## In3GaSe4 [P3m1]
PBE+D3(BJ) results
lattice constant a: 3.963 Å
lattice constant c: 16.59 Å
density: 5.372 g/cm³
mean distance to the nearest neighbour: 2.616 Å
shortest distance from Ga to its first shell of neighbours: 2.539 Å
longest distance from Ga to its first shell of neighbours: 2.627 Å

## CaMgTa2N4 [I-4m2]
DFT-PBE results
lattice constant a: 4.442 Å
lattice constant c: 9.073 Å
density: 8.947 g/cm³
mean distance to the nearest neighbour: 2.205 Å
shortest distance from Mg to its first shell of neighbours: 2.223 Å
longest distance from Mg to its first shell of neighbours: 2.315 Å

## fcc cobalt, non-spin-polarized
DFT-PBE results
lattice constant a: 3.461 Å
density: 9.444 g/cm³
mean distance to the nearest neighbour: 2.447 Å
measured: Co (fcc, Fm-3m): density 8.8 g/cm³ (298 K); Co (α, fcc, Fm-3m): a = 3.548 Å (phase not stable at room temperature, measurement temperature unclear)

## TiSiO4 (titanium orthosilicate) [Cmmm], (001) in-plane biaxial strain of +1.5%
DFT (LDA) results
lattice constant a: 6.287 Å
lattice constant b: 6.335 Å
lattice constant c: 2.747 Å
density: 4.248 g/cm³
mean distance to the nearest neighbour: 1.824 Å
shortest distance from Si to its first shell of neighbours: 1.796 Å

## cubic spinel CuRh2O4, at 6 gigapascals
DFT-PBEsol results
lattice constant a: 8.395 Å
density: 7.484 g/cm³
mean distance to the nearest neighbour: 1.978 Å
shortest distance from Cu to its first shell of neighbours: 1.962 Å
longest distance from Cu to its first shell of neighbours: 1.962 Å
change in volume: -2.937 %

## WTiO4 [Imm2], (001) in-plane biaxial strain of +2.4%
DFT-PBEsol results
lattice constant a: 4.093 Å
lattice constant b: 6.702 Å
lattice constant c: 7.001 Å
density: 5.113 g/cm³
mean distance to the nearest neighbour: 1.868 Å
shortest distance from W to its first shell of neighbours: 1.831 Å

## Ag5InSn2 [Pmm2]
DFT-PBE results
lattice constant a: 4.868 Å
lattice constant b: 6.369 Å
lattice constant c: 5.309 Å
density: 8.994 g/cm³
mean distance to the nearest neighbour: 2.989 Å
shortest distance from In to its first shell of neighbours: 2.996 Å

## In3Ga2PAs4 [R3m]
DFT-PBEsol results
lattice constant a: 4.155 Å
lattice constant c: 51.05 Å
density: 5.316 g/cm³
mean distance to the nearest neighbour: 2.513 Å

## TiZr2S6, sheet, uniaxial strain of +1.2% in the sheet plane, transverse to the shortest primitive vector
DFT-PBEsol results
lattice constant a: 3.547 Å
lattice constant b: 18.65 Å
mean distance to the nearest neighbour: 2.478 Å
height between the outermost atoms: 2.939 Å
shortest distance from S to its first shell of neighbours: 2.426 Å
longest distance from S to its first shell of neighbours: 2.578 Å

## InGa2P3 [Cm], +1.5% uniaxial strain along [100]
DFT-PBEsol results
lattice constant a: 14.83 Å
lattice constant b: 3.922 Å
lattice constant c: 9.400 Å
density: 4.384 g/cm³
mean distance to the nearest neighbour: 2.387 Å
shortest distance from Ga to its first shell of neighbours: 2.346 Å

## MoSn3S8 [R-3m]
DFT-PBE results
lattice constant a: 7.492 Å
lattice constant c: 17.81 Å
density: 4.077 g/cm³
mean distance to the nearest neighbour: 2.519 Å
shortest distance from Mo to its first shell of neighbours: 2.456 Å
longest distance from Mo to its first shell of neighbours: 2.456 Å

## AuInO2 [P63/mmc]
DFT-PBEsol results
lattice constant a: 3.313 Å
lattice constant c: 12.34 Å
density: 9.732 g/cm³
mean distance to the nearest neighbour: 2.072 Å
shortest distance from O to its first shell of neighbours: 2.035 Å
longest distance from O to its first shell of neighbours: 2.182 Å